{"formula": "hexagonal La2O3", "sg": "P-3m1", "case": "vanadium (V, which isn't a vacancy) on La's site, charge +2, atom: O with 5 La at 2.40 to 2.85 Å, 3.6 Å from the defect", "xc": "HSE06 ΔSCF on r2SCAN geometries", "remark": "such values missed their lab check", "ΔE_B(O 1s) relative to the same site in the perfect lattice [eV]": -0.12, "O 1s core-level binding energy shift relative to the average over O sites in the perfect crystal [eV]": -0.38}
{"formula": "the aqueous oxidation of the Si-Ge bond of SiH(OH)2-GeH3 (a cluster model of SiGe) by H2O2 with NH3", "case": "3 further explicit waters, etchant at 1 mol/L, its parts already together, multistep oxidation", "xc": "B3LYP-D4/C-PCM", "remark": "this method missed its lab check; ωB97M-V's barriers for Ge and SiGe are far above those from measured etch rates", "rise in G at 25 °C evaluated between the same two points as the ωB97M-V barrier [kJ/mol]": 42.9}
{"formula": "borosilicate glass with four B to 15 Si (modelled as Si30B8O72)", "case": "one NH3 molecule, at one cell's lowest site, centred 2.13 Å from the nearest atom of the undisturbed glass, closest contact N to B 1.66 Å", "xc": "PBE0-D3(BJ) on r2SCAN+rVV10 geometries", "remark": "not checked against measurements; the glass is a bond-switching model", "gas insertion energy E_ins (w.r.t. the free gas, negative for binding) [eV]": -1.06}
{"formula": "ruthenium monoaluminide", "sg": "Pm3̄m", "case": "random distribution of aluminum vacancies, 12% Al-site defects, equivalent to 6.1 in every 100 lattice sites, spins initialized ferromagnetically", "xc": "PBEsol", "remark": "relaxed without spin", "density of states at the Fermi level [states/(eV atom)]": 0.87}
{"formula": "inward F transport at the δ-Ni₂Si(100) surface terminated by Ni", "case": "axes b < a < c, the most weakly bound atom of an adsorbed layer of 5.7 F atoms/nm² (3 per cell), with the others left on the surface, from its most stable site on the surface to that up to 2.15 Å deep", "xc": "RPBE on rescaled rev-vdW-DF2 geometries", "remark": "not checked against measurements; the saddle leads to a state with another adatom moved", "overall ΔE‡ (no ZPE correction) [eV]": 3.32}
{"formula": "reaction SiH₂(SiH₃)-SiH₃ + HF₂⁻ (Si-Si cleavage, aqueous, Si cluster model)", "case": "1 M etchant, 6 more waters treated explicitly, direct channel with no intermediate adduct, distinct from the lowest-lying path found", "xc": "PBE0-D3(BJ)/SMD//B3LYP-D4", "remark": "this method missed its lab check; rough, as a constrained structure stands in for a saddle", "Gibbs energy of activation at 25 °C taken as the largest increase from the reactants or any preceding minimum [kJ/mol]": 118.3}
{"formula": "wurtzite GaN alloyed with Zn and W at 25% and 8.33% of the cation sites, respectively", "case": "0 GPa, one Ga₃₂Zn₁₂W₄N₄₈ quasirandom supercell, spatially uniform +P to −P switching through P6_3/mmc", "xc": "r2SCAN+rVV10", "remark": "not checked against measurements; an electronic state is unsure; a structure has almost no gap, so the k-mesh may be too coarse", "energy barrier to polarisation reversal, ΔE_b [meV per formula unit]": 339.4, "energy difference between the reversed and initial states at fixed dopant positions [meV per formula unit]": 15.0}
{"formula": "EtOH adsorbed on AlN(10-10), with one F on each top Al and one H on each top N", "case": "coverage 1.08 per nm², intact", "xc": "ωB97M-V//r2SCAN+rVV10", "remark": "not checked against measurements", "adsorption energy, negative when adsorption is favourable [eV]": -0.85}
{"formula": "alpha-quartz SiO2", "sg": "P3221", "case": "Hf on Si's site next to interstitial Cu, charge 0, spin 1/2, about C1 symmetry, nucleus: O with 2 Si at 1.63 to 1.64 Å and 1 Cu at 2.14 Å, 2.14 Å from the atom with the most spin", "xc": "DD-PBE0 on HSE06 geometries", "remark": "this charge is never the stable one", "isotropic hyperfine interaction with the oxygen-17 nucleus [MHz]": -23.1, "anisotropic ¹⁷O hyperfine coupling constant b (A∥ = a + 2b) [MHz]": -1.98, "¹⁷O C_Q [MHz]": -5.31, "spin density integrated over the atom's Voronoi cell [electrons]": 0.017}
{"formula": "Ge(001)-(2×1) with no spectator adsorbates around the reaction site", "case": "reaction BCl2* → BCl* + Cl* (decomposition of an adsorbed fragment; the group's Cl moves to a surface Ge atom that is three or more bonds from its site, and its B atom bonds to a surface Ge atom that is bonded to its site) at neighbouring atoms of two dimers in one row (Ge-BCl2 and Ge-Cl), surface cell area 2.56 nm²", "xc": "transition-state theory on HSE06-D3(BJ)//r2SCAN+rVV10", "remark": "r2SCAN+rVV10 missed its lab check on barriers", "base-10 logarithm of the barrier-crossing rate constant in s⁻¹ at 300 °C": 3.4, "base-10 logarithm of the barrier-crossing rate constant in s⁻¹ at 400 °C": 4.7, "base-10 logarithm of the barrier-crossing rate constant in s⁻¹ at 500 °C": 5.7}
{"formula": "copper", "sg": "Fm3̄m", "case": "ordered substitutional alloy with Y occupying 1/16 of the Cu sites, neutral Cu₁₅Y cell of space group Im-3m, uniaxial tension along [110], other stress components relaxed", "xc": "r2SCAN", "strain energy at 6.2% tensile strain [meV per atom]": 9.5, "strain energy at 6.9% tensile strain [meV per atom]": 10.8, "strain energy at 7.5% tensile strain [meV per atom]": 12.1}
{"formula": "alpha-Al2O3", "sg": "R-3c", "case": "La on Al's site next to Zn on Al's site, charge 0, spin 1/2, about C1 symmetry, nucleus: La with 10 O at 2.14 to 3.00 Å, part of the defect, 4.12 Å from the atom with the most spin", "xc": "r2SCAN on HSE06 geometries", "spin density integrated over the atom's Voronoi cell [electrons]": 0.031}
{"formula": "exchange reaction TiHF₃(g) + AlH₃(g) → TiH₂F₂(g) + AlH₂F(g)", "xc": "ωB97M-V on a saddle from the learned potential OrbMol-v2", "remark": "not checked against measurements; DFT didn't confirm this saddle", "electronic energy of the transition state for step 2 of 2 on the singlet pathway relative to the separated reactants [kJ/mol]": -95.5}
{"formula": "zircon-type ZrSiO₄", "case": "(P_Si–F_O) defect complex, charge 0, Cs symmetry, atom: the defect's F, with 2 Zr and 2 O as neighbours", "xc": "r2SCAN", "highest local vibrational mode (LVM) frequency with only this atom allowed to move [1/cm]": 462, "Einstein-oscillator wavenumber ν̃_E for one atom vibrating along its second-stiffest axis in an otherwise rigid lattice [1/cm]": 350, "ν̃_E (softest axis, all other atoms fixed) [1/cm]": 189}
{"formula": "amorphous In-Ga-Zn oxide (In:Ga:Zn = 2:3:1)", "case": "O atom (bonded to 3 Ga; 3.05 Å from the defect) at an O vacancy with one H 2.9 Å away (charge -1; as H on metal; the missing O was bonded to 1 In and 2 Ga; the metals nearest to the vacant site are Ga at 1.4 Å, Ga at 1.6 Å, In at 2.2 Å, Ga at 2.8 Å and Ga at 3.5 Å)", "xc": "HSE06 on r2SCAN geometries", "remark": "such values missed their lab check; a learned potential made the glass; metals trap two of the electrons, and in HSE06 such forms are almost never as stable as charge +1", "C_Q(¹⁷O) [MHz]": 4.73}
{"formula": "SiO₂ layer on the 4H-SiC(11̄00) surface", "case": "O atom (bonded to 1 C at 1.45 Å and 1 Si at 1.64 Å with an angle of 124°; 3.1 Å from the defect's centre; 1.1 Å into the amorphous SiO2 from the interface) at interstitial H (charge 0; spin moment 1 μB; 0.1 Å into the 4H-SiC from the interface) in a stack", "xc": "HSE06 ΔSCF", "remark": "atoms' shifts narrowly missed their lab check; one small model of the interface; the mean of any spin-split line", "ΔE_B(O 1s) referenced to the average line position inside the a-SiO₂ layer without the defect [eV]": -0.48}
{"formula": "RhCl(CO)₂* + BH₂* → Rh(CO)₂* + BH₂Cl* on Rh(100)", "xc": "rev-vdW-DF2", "remark": "this method puts whole depositions too far uphill", "reaction energy at infinite separation of the adsorbed species [eV]": 0.70}
{"formula": "rock salt AlN with Fe on 8.33% of the cation sites", "case": "stress-free, one quasi-random Al44Fe4N48 cell", "xc": "r2SCAN+rVV10", "remark": "this method missed its lab check; a structure wasn't relaxed in its final electronic state; an electronic state is unsure", "energy relative to the wurtzite phase [meV per formula unit]": 305.6}
{"formula": "4H polytype of SiC (P6₃mc) with lead substituted for 6.25% of its carbon atoms (3.0×10²¹ dopants per cm³)", "case": "ordered neutral h-site dopants, 4 Si neighbors, undoped-host lattice (r2SCAN), site sym. 3m, w/o SOC", "xc": "TASK on r2SCAN geometries", "remark": "not checked against measurements; the structure may be peculiar to so small a cell; another form is close in energy, and other methods may prefer it; the doped cell is a semimetal", "calculated average energy of the lowest dopant band in the gap above the VB edge [eV]": 1.33, "calculated bottom of the lowest-lying impurity band within the bandgap, relative to the VBM [eV]": 0.94, "calculated lowest gap impurity band, upper edge above the VBM [eV]": 1.74, "electron filling of the lowest impurity band in the bandgap [%]": 100, "localisation on the Pb atom of the lowest in-gap impurity band [%]": 33, "projection onto Pb's neighbours of the lowest-lying in-gap impurity band [%]": 21}
{"formula": "the reaction IrCp(CO)2* → IrCp(CO)* + CO* on Ir(111) precovered with 1.9 (Cp) per nm²", "case": "1.61 nm² cell", "xc": "optB88-vdW//rev-vdW-DF2", "remark": "the same calculation in rev-vdW-DF2 missed its lab check on clean surfaces' barriers; an adsorbate's ring lies on the surface, and has nearly left its metal; the layer has a lower arrangement that the search missed", "reaction barrier measured from the adsorbed reactant [eV]": 0.01}
{"formula": "β-gallia", "case": "(Vac_O–Al_Ga) defect complex, with the Ga site 6-coordinated by O (⟨d⟩ = 2.00 Å) and the O site 3-coordinated by Ga (⟨d⟩ = 1.87 Å), net spin moment 1 μ_B at q = +1, 0 μ_B at q = 0, q = +1 metastable", "xc": "HISS", "remark": "one charge is never the lowest (negative U); the pair isn't bound at some charges", "mass-weighted displacement ΔQ between charge states +1 and 0 [amu^½ Å]": 3.52, "ΔR_max between charge states +1 and 0 [angstrom]": 0.26}
{"formula": "gaseous SiEt(OMe)2", "case": "name: ethyldimethoxosilicon", "xc": "G0W0@ωB97X-D3(BJ)//ωB97X-D3(BJ)", "remark": "not checked against measurements", "binding energy of occupied level 19 counted down from the HOMO, degenerate levels counted once [eV]": 22.5, "binding energy of occupied level 20 counted down from the HOMO, degenerate levels counted once [eV]": 24.1, "binding energy of occupied level 21 counted down from the HOMO, degenerate levels counted once [eV]": 30.9, "binding energy of occupied level 22 counted down from the HOMO, degenerate levels counted once [eV]": 31.4}
{"formula": "amorphous Ga-Zn oxide (Ga:Zn = 5:1)", "case": "O atom (bonded to 2 Ga and 1 Zn; 3.98 Å from the defect) at an O vacancy (charge +2; the missing O was bonded to 2 Ga and 1 Zn; nearest metals Zn at 2.2 Å, Ga at 2.4 Å, Ga at 2.9 Å, Zn at 3.3 Å and Ga at 3.3 Å)", "xc": "HSE06 on r2SCAN geometries", "remark": "such values missed their lab check; a learned potential made the glass; includes a lasting rearrangement of the glass", "C_Q(¹⁷O) [MHz]": 4.83}
{"formula": "tantalum(III) nitride", "sg": "P6̄2m", "case": "Cu_Ta, lowest-energy inequivalent site", "xc": "PBEsol on r2SCAN geometries", "remark": "not checked against measurements; may not be converged with the cell's size", "Cu impurity formation energy, referenced to bulk Cu and bulk Ta [eV]": 3.40}
{"formula": "MgZnO2 (Pmc21) with Nb on 12.5% of the Zn sites (2.6×10²¹ cm⁻³)", "case": "ordered alloy, periodic array of neutral dopants, at the undoped r2SCAN lattice, site symmetry m, no spin-orbit coupling", "xc": "TASK on r2SCAN geometries", "remark": "not checked against measurements; the host is distorted throughout the cell; another form is close in energy, and other methods may prefer it", "calculated mean position of the majority-spin Nb d level in the band gap with respect to the valence band top [eV]": 3.57, "calculated bottom edge of the Nb d level (majority spin) in the gap relative to the VBM [eV]": 3.55, "calculated maximum energy of the majority-spin Nb d-derived gap states above the VBM [eV]": 3.58, "electron filling of the spin-majority Nb d-derived gap level [%]": 100, "Nb weight of the majority-spin Nb d level in the band gap [%]": 80}
{"formula": "clean Si₀.₅Ge₀.₅(001)-(2×1) with a_in-plane = a_Si (ε = −2.0%)", "case": "reaction SiH3CH3(g) → SiH2CH3* + H* (dissociative adsorption; SiH2CH3 goes to the Ge atom and H to the Si atom) at the two atoms of one dimer (bare Si and bare Ge), surface cell area 2.36 nm²", "xc": "transition-state theory on HSE06-D3(BJ)//r2SCAN+rVV10", "remark": "r2SCAN+rVV10 missed its lab check on barriers; one random arrangement of the alloy", "log10(rate/s⁻¹) per free site from the gas at 1 Torr, 400 °C": 3.8, "log10(rate/s⁻¹) per free site from the gas at 1 Torr, 600 °C": 3.5, "log10(rate/s⁻¹) per free site from the gas at 1 Torr, 800 °C": 3.3, "log10(rate/s⁻¹) per free site from the gas at 1 Torr, 1000 °C": 3.3, "log10 of the rate coefficient in s⁻¹ for crossing the barrier out of the adsorbed state at 400 °C": 9.1, "log10 of the rate coefficient in s⁻¹ for crossing the barrier out of the adsorbed state at 600 °C": 10.0}
{"formula": "W diffusion along the coincidence interface of Cu(111) with β-Si3N4(0001)", "case": "matched at 9:1 surface cells, rotated by 0°, Si3N4 strained by -0.3% and -0.3%", "xc": "PBEsol", "remark": "the same calculation in r2SCAN missed its lab check; an idealized interface", "E_a along [1̄01], with any defect formation energy included [eV]": 2.06, "E_a along [12̄1], with any defect formation energy included [eV]": 2.06}
{"formula": "fluorinated wurtzite ZnO(101̄0) with 11.9 F per nm²", "case": "F atom (bonded to Zn of the surface) of reacted ClF3 (split into ClF2 (on O and Zn) and F (on Zn)), coverage 0.75 × 10¹⁴ cm⁻²", "xc": "r2SCAN ΔSCF on r2SCAN+rVV10 geometries", "remark": "not checked against measurements; the surface is metastable, as it has a lower form; other products may be lower", "core-level F 1s binding-energy shift relative to F bonded to Cl in gaseous ClF₃, a mean over 3 such atoms [eV]": -3.02, "initial-state part of the F 1s BE shift, referenced to F bonded to Cl in gaseous ClF₃, mean over 3 such atoms [eV]": -1.59, "final-state (screening) contribution to the F 1s binding-energy shift relative to F bonded to Cl in gaseous ClF₃, averaged over 3 such atoms [eV]": -1.43}
{"formula": "non-crystalline In-Ga oxide of metal composition In:Ga = 3:1", "case": "O atom (of a hydroxyl; neighbours In at 2.19 Å (which has 5 O), In at 2.21 Å (6 O); H at 0.972 Å; 0.97 Å from the defect) at interstitial H (charge +1; as a hydroxyl; nearest metals In at 2.4 Å, In at 2.6 Å, Ga at 2.8 Å, In at 2.8 Å and In at 3.0 Å), convolved with a 1 eV broadening function, energies calibrated on the observed peak of ZnO", "xc": "r2SCAN with half a core hole", "remark": "not checked against measurements; a learned potential made the glass; includes a lasting rearrangement of the glass", "σ_peak (O K-edge absorption, 1st of 3 peaks) [Mb]": 0.89, "O K-edge absorption cross section at the 2nd of 3 peaks [Mb]": 1.13, "O K-edge NEXAFS cross section at the 3rd of 3 maxima [Mb]": 1.18}
{"formula": "a Si vacancy near the interface of SiO2 on Si0.75Ge0.25(110) strained to Si", "case": "8.7 Å into the Si0.75Ge0.25 from interface 1, at a site bonded to 4 Si, Fermi level at the VBM of Si0.75Ge0.25, against Si", "xc": "HISS", "remark": "one site in one model; a nearby site is lower; a lower state of another sort isn't counted; not converged with the cell's size; not checked against measurements", "defect formation energy in charge state +1 [eV]": 4.55}
{"formula": "SiOCN glass (H atomic fraction 11%, model stoichiometry Si₄₀O₄₀N₁₈C₁₀H₁₄)", "case": "reaction Si-O + HCl → Si-Cl + H-O of one molecule with one Si-O bond, for cleavage of one typical 1.66 Å bond between the Si under attack (bound to 2 O, 1 N, 1 C) and the departing O (bound to 2 Si, bond angle 120°)", "xc": "PBE0-D3(BJ) on r2SCAN+rVV10 geometries", "remark": "barely checked against measurements; the glass is a bond-switching model; probably about 0.2 eV too low, to judge by coupled cluster on molecules; the highest of 2 saddles", "saddle-point energy (isolated molecule + pristine glass taken as zero) [eV]": 2.00, "transition-state energy above the molecule's lowest state beside the bond [eV]": 2.12}
{"formula": "a proton bound to O at the head-to-tail 90° domain wall on (011) in polar orthorhombic (Pca21) Hf0.5Zr0.5O2", "case": "a twin that exchanges b and c, by the operation (a,c,b), cations ordered in planes that alternate along a, charge +1, defect at (0.25, 0.75, 0.75) of the non-polar parent's cell, 3-fold O site, one defect per 75 Å² of wall", "xc": "r2SCAN+rVV10", "minimum H bond length at the lowest-energy domain-wall site [angstrom]": 1.00, "Bader atomic charge of H in the minimum-energy configuration at the domain wall [e]": 0.59, "shortest bond length of H in the energetically favored domain [angstrom]": 0.97, "Bader charge of H in its preferred domain [e]": 0.57}